Simulation summary

1. Cs₂LaInI₆ (P4/mmm): MACE-MPA-0 (machine-learned potential) heat of formation -1.43 eV/atom
2. Ca₅Tl₄Sn (P4/mmm): r2SCAN+SOC (remark: doubtful: it includes the strain energy of another functional's geometry) heat of formation -0.59 eV/atom